Simulation summary

CrWO₄ (Cmmm), absolute temperature 600 K by r²SCAN+U => κ_lat (a axis) 13 W/mK, lattice thermal conductivity κ_l in the b direction 12 W/mK, c-axis phonon thermal conductivity k_ph 26 W/mK
YAl7N8 (Cm), electrons by r²SCAN+SOC => maximum power factor divided by relaxation time at 300 K 2.2 ×10¹⁰ W/(m K² s), maximum power factor divided by relaxation time at 600 K 6.2 ×10¹⁰ W/(m K² s), maximum power factor divided by relaxation time at 900 K 11 ×10¹⁰ W/(m K² s)
Sr3YRhO6 (R-3c) by r2SCAN meta-GGA => averaged Sr self-IFC 118 N/m, averaged Y self-IFC 287 N/m, averaged Rh self-IFC 488 N/m, averaged O self-IFC 155 N/m
octalithium silicate (Li₈SiO₆) (P6₃cm), absolute temperature 300 K by r2SCAN meta-GGA => 3rd-order/2nd-order force ratio in percent for thermal displacements with classical statistics 19, four-phonon scattering as a percentage of all scattering of heat-carrying phonons 4, percentage of lattice thermal conductivity from wave-like tunnelling 9
C₁₆H₁₆CdN₆O₈ (P1̄), electron transport by r²SCAN+SOC (remark: The electrons are so heavy that they may hop rather than move in bands, which the calculation assumes) => maximum power factor divided by relaxation time at 300 K 5.8 ×10¹⁰ W/(m K² s), maximum power factor divided by relaxation time at 600 K 5.2 ×10¹⁰ W/(m K² s), maximum power factor divided by relaxation time at 900 K 4.6 ×10¹⁰ W/(m K² s)
SmBS₃ (Pna2₁) by r2SCAN meta-GGA (remark: signs depend on the cell's orientation) => d15 coefficient -8.5 pC/N, d24 coefficient -2.0 pC/N, d31 coefficient -1.5 pC/N, d32 coefficient -2.4 pC/N, d33 coefficient 1.6 pC/N
barium cadmium diphosphate (BaCdP₂O₇) (P1̄) by r2SCAN meta-GGA => calculated E_g^dir 4.61 eV
Ag₃TiF₇ (R3m) by r2SCAN meta-GGA (remark: signs depend on the cell's orientation) => d15 coefficient -2.4 pC/N, d22 coefficient -7.0 pC/N, d31 coefficient -0.9 pC/N, d33 coefficient 2.5 pC/N
CuAlTeS (Cc) by r2SCAN meta-GGA (remark: signs depend on the cell's orientation) => linear electro-optic coefficient r53 1.44 pm/V, linear electro-optic coefficient r42 -1.10 pm/V, linear electro-optic coefficient r51 0.94 pm/V, linear electro-optic coefficient r31 0.84 pm/V, linear electro-optic coefficient r23 -0.73 pm/V, linear electro-optic coefficient r62 0.69 pm/V
PtGeO₄ (C2/m), absolute temperature 600 K by r²SCAN+rVV10 => ω at 50% κ_ph accumulation (100 nm grains) 106 cm⁻¹, ω at 90% κ_ph accumulation (100 nm grains) 243 cm⁻¹
InNbO4 (C2/m) by r2SCAN meta-GGA => high-frequency dielectric constant ε_∞ 4.16, lattice contribution to the static dielectric constant 15.1, refr. index 2.04, birefringence δ 0.150, reflectance in the transparent region below the gap 0.117, high-frequency polarizability α_∞ 10.5 Å³ per formula unit
delafossite-type NdCuO₂ by r2SCAN meta-GGA => high-frequency dielectric constant ε_∞ 4.64, lattice contribution to the static dielectric constant 6.98, refr. index 2.16, birefringence δ 0.145, reflectance in the transparent region below the gap 0.134, high-frequency polarizability α_∞ 9.02 Å³ per formula unit